First-principles data

We ran DFT-LDA on Rh3In (space group I4/mmm) and found that its density of states within about 0.2 eV of the Fermi level is 1.072 states/eV per atom and its mean Fermi velocity is 1.888 10⁵ m/s.
We ran r2SCAN meta-GGA on ScZrPSe (space group R3m, No. 160) and found that its lattice constant a is 3.723 Å, its lattice constant c is 19.70 Å, its density is 5.183 g/cm³, its mean distance to the nearest neighbour is 2.637 Å and its shortest distance between two atoms is 2.572 Å.
We ran MS-B86bl on Zr<sub>2</sub>VMo<sub>2</sub>Ir (space group Cmcm, No. 63) and found that its density of states within about 0.4 eV of the Fermi level is 0.808 states/eV per atom.
When a neutral platinum monovacancy in Zr<sub>6</sub>PtPd (space group Pm-3, No. 200) (supercell size: 32 atoms, reference: pure elements) is calculated with r²SCAN+SOC, the defect formation energy is 5.1 eV.
We ran r2SCAN meta-GGA on a neutral Al-on-Ni antisite in NiGa2Al (space group P21/m) (24-atom cell, from the pure elements) (remark: doubtful: it includes the strain energy of another functional's geometry) and found that its defect formation energy is 2.4 eV.
We ran r2SCAN meta-GGA on a free-standing 2D crystal of VPt<sub>4</sub>S<sub>3</sub>Se<sub>7</sub> (space group Cm, No. 8) (number of layers: 1) (remark: doubtful) and found that its ionization potential is 5.4 eV.
We ran r2SCAN meta-GGA on Hf9TiIn2 (space group P4/mmm) and found that its density of states within about 0.4 eV of the Fermi level is 0.987 states/eV per atom.
We ran DFT (PBEsol) on Mg substituting for Sn in fluorite-type PtSn2 (space group Fm-3m) (1 in 16) and found that its density of states within about 0.4 eV of the Fermi level is 0.316 states/eV per atom.
We ran BEEF-vdW on the CoPt<sub>2</sub>Ni<sub>4</sub> (11-20) surface (space group R3m, No. 160) (6.5 Å thick) and found that its density of states within about 0.2 eV of the Fermi level is 1.483 states/eV per atom, its spin polarisation near the Fermi level is -73.26 % and its largest spin moment on one atom is 1.968 μB.
We ran vdW-DF3-opt2 on the Rb<sub>2</sub>NaHgF<sub>6</sub> (100) surface (space group I4/m, No. 87) (6.1 Å thick) and found that its density of states within about 0.2 eV of the Fermi level is 1.135 states/eV per atom.
When a neutral aluminum-on-silicon antisite (4-fold site) in Y<sub>2</sub>Ni<sub>4</sub>AlSi<sub>3</sub> (space group P-4m2, No. 115) (supercell size: 30 atoms, reference: pure elements) is calculated with DFT (PBEsol), the defect formation energy is 0.7 eV.
When PtNi<sub>2</sub>Cu<sub>3</sub> (space group Cm, No. 8) is calculated with DFT (PBEsol), the lowest optical phonon at the zone centre (negative if imaginary) is 105.6 cm⁻¹.
When the (100) surface of ZrTaSi (space group P4/nmm) (7.6 Å film) is calculated with r2SCAN meta-GGA, the surface energy is 2.6 J/m².
When a sheet of Hf2STe3 (space group C2/m) (3 layers) is calculated with HSE12 (remark: doubtful), the computed band gap is 0.3 eV.
We ran r2SCAN meta-GGA on an aluminum-for-nickel substitution (site 1 of 2) in La438 (space group Fmmm, No. 69) (sublattice concentration 1/6) and found that its lattice constant a is 5.614 Å, its lattice constant b is 5.615 Å, its lattice constant c is 26.19 Å and its mean distance from the doped site to its 4 nearest neighbours is 1.871 Å.
We ran r²SCAN+D3(BJ) on the SrZn<sub>2</sub>AlSi (100) surface (space group I4mm, No. 107) (10.6 Å thick) and found that its surface energy is 1.2 J/m².
We ran HSE06 hybrid DFT on the La<sub>4</sub>YGa<sub>5</sub> (101) surface (space group P4/mmm, No. 123) (3.6 Å thick) and found that its density of states within about 0.2 eV of the Fermi level is 1.013 states/eV per atom.
We ran HSE06 hybrid DFT on the AgCdInS<sub>3</sub> (010) surface (space group Cm, No. 8) (6.1 Å thick) and found that its ionization potential is 6.3 eV.
When Zn2PSb2As (space group Cc) is calculated with r2SCAN meta-GGA, the volume is 25 Å³ per atom.
When the (11-20) face of kotulskite (palladium monotelluride) (space group P6<sub>3</sub>/mmc, No. 194) (12.5 Å thick) is calculated with r2SCAN meta-GGA, the mean distance to the nearest neighbour is 2.726 Å, the distance between the film's outermost nuclei is 10.44 Å and the shortest distance between two atoms is 2.663 Å.
When a neutral Ge-on-Sn antisite in SnGeBi2Te5 (space group R3m) (36-atom cell, from the pure elements) is calculated with r²SCAN+rVV10, the defect formation energy is 0.5 eV.
When a manganese-for-germanium substitution in Cd<sub>2</sub>GeAs<sub>4</sub> (space group Pnma, No. 62) (sublattice concentration 1/4) is calculated with r²SCAN+rVV10 (remark: doubtful), the substitution energy is 0.6 eV.
When a gallium-for-silicon substitution in CaAlSi (space group I4<sub>1</sub>md, No. 109) (sublattice concentration 1/10) is calculated with HSE06 hybrid DFT, the substitution energy is 0.0 eV.
When the (11-20) surface of InAlSb2 (space group R3m) (4.5 Å film) is calculated with DFT (PBEsol), the surface energy is 0.4 J/m².
When a neutral indium monovacancy in LaInAl (space group Pnma, No. 62) (supercell size: 24 atoms, reference: pure elements) is calculated with DFT (PBEsol), the defect formation energy is 2.0 eV.
We ran DFT (PBEsol) on NaIO3 (space group Pnma) and found that its computed smallest direct gap is 3.831 eV.
When CsTlTe (space group P3m1) is calculated with DFT-LDA (remark: doubtful: it includes the strain energy of another functional's geometry), the energy of formation is -0.6 eV per atom.
We ran DFT (PBEsol) on the CoNiGe<sub>2</sub> (010) surface (space group Pmn2<sub>1</sub>, No. 31) (15.9 Å thick) and found that its density of states within about 0.2 eV of the Fermi level is 0.659 states/eV per atom.
We ran r2SCAN meta-GGA on Mn<sub>8</sub>Si (space group I4/mmm, No. 139) and found that its elastic constant C33 is 357.2 GPa, its elastic constant C44 is 194.0 GPa, its Poisson's ratio (Hill average) is 0.342, its longitudinal speed of sound in a polycrystal is 7.208 km/s, its transverse speed of sound in a polycrystal is 3.533 km/s and its elastic Debye temperature is 538.3 K.
When a neutral tantalum-on-zinc antisite (next to 12 Zn) in TaZn<sub>7</sub> (space group Fm-3m, No. 225) (periodic cell with 32 atoms) is calculated with HSE06 hybrid DFT, the density of states within about 0.4 eV of the Fermi level is 0.208 states/eV per atom.
When an antimony-for-palladium substitution in delafossite PdCoO<sub>2</sub> (space group R-3m, No. 166) (sublattice concentration 1/7) is calculated with r2SCAN meta-GGA, the lattice constant a is 2.828 Å, the lattice constant c is 18.06 Å, the mean distance from the doped site to its 2 nearest neighbours is 2.117 Å and the change in volume per atom is 1.895 %.
We ran r2SCAN meta-GGA on the RbCeSe<sub>2</sub> (11-20) surface (space group R-3m, No. 166) (4.3 Å thick) (remark: doubtful: the cell isn't fully relaxed) and found that its electron affinity is 2.6 eV.